Calculated properties

According to r2SCANh, K12Ti12PoS29 (space group P1, #1) has a calculated band-gap energy of 1.72 eV.
According to DFT-HSE06, BaTi(PO4)2 (space group C2/m) has a calculated band-gap energy of 4.45 eV. When BaTi(PO4)2 (phase not stated) is measured, the band gap is 3.8 eV (298 K).